Computed values

| formula | method | remark | result |
|---|---|---|---|
| K(110) on ZrO2(101) (tetragonal zirconia structure) | r2SCAN+rVV10 | this method failed a lab check: a work of adhesion's change between two substrates | work of separation 0.380 J/m²; work of adhesion (at most twice the metal's surface energy) 0.265 J/m²; contact angle 0 degrees |
| tetragonal Sr4P2O(001) covered by cubic SrTe(100) | r2SCAN+rVV10 | - | work of separation 0.987 J/m²; shortest distance across 3.13 Å; interface dipole 0.890 eV |
| triclinic Mg2V2O7(001) covered by face-centered cubic Al(111), fit 2 | r2SCAN+rVV10 | this method failed a lab check: work of separation | work of separation 0.844 J/m² |
| P42/ncm AuBr(001) on F-43m InP(100) | r2SCAN+rVV10 | - | work of separation 0.807 J/m²; shortest distance across 2.28 Å; interface dipole -0.423 eV |
| cubic Si(111) covered by trirutile MgSb2O6(001) | r2SCAN+rVV10 | - | work of separation 3.55 J/m²; shortest distance across 1.67 Å; interface dipole 0.289 eV |
| defect chalcopyrite ZnIn2Te4(100) covered by cubic ZnTe(100), fit 2 | r2SCAN+rVV10 | - | work of separation 1.25 J/m²; shortest distance across 2.58 Å; interface dipole 0.446 eV |
| Fm-3m Co2FeSi(100) on Fm-3m Cu(100) | r2SCAN+rVV10 | - | work of separation 3.35 J/m²; shortest distance across 2.29 Å; contact potential -0.302 eV |
| t-HfO2(101) covered by rhombohedral RbErS2(0001) | r2SCAN+rVV10 | - | work of separation 0.185 J/m²; shortest distance across 3.11 Å; interface dipole -0.446 eV |
| P4/mmm TiAlN2(001) [rock salt (100)] on P-3m1 Ti2O(10-10) | r2SCAN+rVV10 | - | work of separation 3.69 J/m²; shortest distance across 2.16 Å; contact potential -2.11 eV |
| I4/mcm W5Si3(100) on I4/mmm WSi2(001) | r2SCAN+rVV10 | - | work of separation 2.94 J/m²; shortest distance across 2.29 Å; contact potential -0.0865 eV |
| tetragonal BaTiO3(100) covered by cubic TaN(100) | r2SCAN+rVV10 | this method failed a lab check: work of separation | work of separation 2.16 J/m² |
| C2/m MnPS3(001) on Fm-3m KCl(100) | r2SCAN+rVV10 | - | work of separation 0.208 J/m²; shortest distance across 3.59 Å; interface dipole 0.0990 eV |